Formula & Case & Functional & Remark & Result \\
\hline
adsorbed SiF$_4$ on Mo(321) with preadsorbed Si at 16.2 atoms/nm² & lateral cell area: 1.11 nm² & rev-vdW-DF2 & this method missed its lab check on clean surfaces & ΔE$_{ads}$ (negative for stable adsorption) -0.24 eV; change in E$_{ads}$ with respect to the pristine surface (positive = less strongly bound) 0.03 eV \\
atomic F adsorbed on bare Ir(111) & coverage 0.98 per nm² & r²SCAN+rVV10 & this method missed its lab check & binding energy to the surface (negative if bound) -3.44 eV; E(adsorbate/surface) − E(surface) − ½E(F$_2$) -2.57 eV \\
F2 adsorbed on fluorinated α-Al2O3(0001), with 15.3 bridging F per nm² & coverage 0.73 per nm², intact & RPBE-D3//r²SCAN+rVV10 & not checked against measurements & binding energy to the surface (negative if bound) -0.05 eV \\
Hf(MeCp)2Me(OMe) adsorbed on hydroxylated monoclinic HfO2(-111), with 2.3 terminal OH and 2.3 bridging OH per nm² & not dissociated, surface concentration 0.76E14 cm-2 & r²SCAN+rVV10 & not checked against measurements & binding energy to the surface (negative if bound) -1.53 eV \\
ZrCl$_4$/α-quartz SiO$_2$(0001), geminal silanol density 9.7 nm⁻² & not dissociated, surface concentration 0.70E14 cm-2 & HSE06-D3//r²SCAN+rVV10 & the same calculation in r2SCAN+rVV10 missed its lab check & binding energy to the surface (negative if bound) -1.14 eV \\
MgCp2 adsorbed on Ge(100)-(2×1), with one Cl on each dimer atom & coverage 0.78 per nm², intact & rev-vdW-DF2//r²SCAN+rVV10 & not checked against measurements; at best metastable, as a reacted form is lower in r2SCAN+rVV10 & binding energy to the surface (negative if bound) -0.44 eV \\
NMe3 adsorbed on bare Ru(0001) & not dissociated, surface concentration 0.99E14 cm-2 & rev-vdW-DF2 & the same calculation in r2SCAN+rVV10 missed its lab check & binding energy to the surface (negative if bound) -1.31 eV \\
N2 adsorbed on β-Si3N4(0001) with 6.0 OH and 6.0 NH per nm² & coverage 0.67 per nm², intact & rev-vdW-DF2//r²SCAN+rVV10 & not checked against measurements; the surface is metastable, as it has a lower form & binding energy to the surface (negative if bound) -0.13 eV \\
(benzene)(1,3-cyclohexadiene)ruthenium adsorbed on bare RuAl(110) & not dissociated, surface concentration 1.00E14 cm-2 & vdW-DF2 & the same calculation in r2SCAN+rVV10 missed its lab check; partly dissociated, with a bond stretched by over 18%; at best metastable, as a reacted form is lower in r2SCAN+rVV10 & binding energy to the surface (negative if bound) -0.68 eV \\
SiMe2(NMe2)2 adsorbed on bare Co(0001) & coverage 1.19 per nm², intact & r²SCAN+rVV10 & this method missed its lab check & binding energy to the surface (negative if bound) -1.42 eV \\
clean amorphous InGaZnO$_4$ with adsorbed H$_2$O$_2$ & not dissociated, surface concentration 0.86E14 cm-2 & rev-vdW-DF2//r²SCAN+rVV10 & not checked against measurements; one small patch, and a learned potential made the glass; at best metastable, as a reacted form is lower in r2SCAN+rVV10 & binding energy to the surface (negative if bound) -1.28 eV \\
SiH3N(CH3)2/Ta(110) (clean surface) & not dissociated, surface concentration 0.81E14 cm-2 & vdW-DF2 & the same calculation in r2SCAN+rVV10 missed its lab check; at best metastable, as a reacted form is lower in r2SCAN+rVV10 & binding energy to the surface (negative if bound) -1.60 eV \\